{"compound": "gaseous Hf(EtCp)(NMe2)", "system": "name: (dimethylamido)(ethylcyclopentadienyl)hafnium", "method": "PBE0-D3(BJ)//ωB97X-D3(BJ)", "S–T gap E_triplet − E_singlet (without ZPVE) [eV]": 0.06}